Computed values

When an In atom (bonded to 5 O; 3.70 Å from the defect) at an O vacancy (charge +2; the missing O was bonded to 3 In and 1 Zn; nearest metals In at 2.3 Å, In at 2.3 Å, In at 2.6 Å, Zn at 2.7 Å and In at 3.3 Å) in indium zinc oxide (amorphous, 2 In per 1 Zn) is calculated with HSE06 on r²SCAN geometries (remark: such values missed their lab check, which had only other elements; a learned potential made the glass; includes a lasting rearrangement of the glass), the quadrupole coupling C_Q of ¹¹⁵In is 211 MHz.